Q: What does r2SCAN with HSE06 band edges give for Ru₃Nb/amorphous HfSiO₄ (remark: a learned potential made the glass; doubtful)?
A: The Schottky barrier Φp is 4.255 eV.

Task: estimate the r²SCAN result for the interface between Fe₃Pt and GaN (0001̄).
Answer: energy per unit interface area 1.63 J/m^2

Task: estimate the r²SCAN result for Ga in place of Si at the interface of C49-TiSi2(021) on Si(110) (0.6×10¹⁴ per cm²) (remark: the contact is strongly strained; the reference site may not be converged; an idealized interface; this method failed its lab check).
Answer: E_seg (from bulk Si) -0.96 eV and interface segregation energy relative to bulk C49-TiSi₂ -0.25 eV

Q: What does HSE06 + SOC give for a Ga₀.₂₅In₀.₇₅Sb/InSb heterostructure, pseudomorphic on InSb(001) (remark: a layer has next to no gap)?
A: The conduction band lineup (InSb measured from Ga0.25In0.75Sb) is 0.101 eV, the valence band lineup (Ga0.25In0.75Sb measured from InSb) is 0.063 eV, the computed band gap of Ga0.25In0.75Sb is -0.086 eV and the computed band gap of InSb is 0.077 eV.